Computed values

We ran PET-OMat-S (machine-learned potential) on Hf3Zr3FeBi2 (P-62m) and found that its bulk modulus is 101 GPa. We ran DFT-r2SCAN on Rb2TeBr4I2 (I4/m) and found that its bulk modulus is 11 GPa. We ran PET-MAD-S 1.6 (machine-learned potential) on CaAg2Zn2 (I4/mmm) and found that its bulk modulus is 56 GPa. When MnNi3Zn2 (P-3m1) is calculated with MACE-MPA-0 (machine-learned potential), the bulk modulus is 147 GPa. We ran PET-OMat-S (machine-learned potential) on MgCdRh8Zn4Ge2 (I4/mmm) and found that its bulk modulus is 160 GPa. When Sn2Ni4SeS5 (Cm) is calculated with SevenNet-l3i5 (machine-learned potential) (remark: doubtful: it relaxed to a cell whose proportions differ from the given one's by over 8%), the bulk modulus is 46 GPa. We ran DFT-PBEsol on V2CuGa (P21/m) and found that its bulk modulus is 163 GPa. We ran DFT-PBEsol on AgFeI4 (I-4) (remark: not the ground state) and found that its bulk modulus is 9 GPa.